Simulation summary

formula, space group, system, functional, remark, E_surf [J/m^2]
In4AsSb3, C2/m, "(010) surface, 4.2 Å film", hybrid DFT (HSE06), doubtful: it includes the strain energy of another functional's geometry, 0.33
Sc2IrO6(001) slab, "P42/mnm, No. 136", 9.3 Å slab, MACE-MPA-0 (machine-learned potential), -, 1.34